Computed values

crystal	symmetry	theory	volume [A^3/atom]
InIrO<sub>4</sub>	P2<sub>1</sub>/c	DFT-r2SCAN	11.8
TiMnOs2	Fm-3m	DFT-r2SCAN	14.1